With r2SCAN, we obtain for a (010) thin film of MgSiPAs (about 8 Å thick ({110} on the underlying tetragonal axes)) an E_vac − E_CBM of 4.26 eV.